Q: What does an independent-particle absorption spectrum (r2SCAN, shifted to HSE06's gap) give for chalcopyrite GaInP$_2$ (gap: HSE06, wavelength: 589, thickness: 500)?
A: The theoretical blueshift of the optical absorption onset from the electronic band gap is 0.06 eV, the n(589 nm) is 3.32 and the birefringence at a wavelength of 589 nm is 0.020.